## monoclinic HfO2 (P21/c), Li on Hf's site, charge -3
PBEsol results
remark: rough, as an atom is too loosely held to be harmonic
Li–O stretching force constant for the nearest O atom: 1.5 eV/Å²
k_stretch(Li–O) for the 2nd closest O atom to Li: 0.4 eV/Å²
spring constant for stretching between lithium and the 3rd closest oxygen atom: -0.4 eV/Å²
k_stretch(Li–O) for the 4th nearest O: -0.9 eV/Å²
k_stretch(Li–O) for the 5th nearest O: -1.0 eV/Å²
k_stretch(Li–O) for the 6th nearest O: -0.9 eV/Å²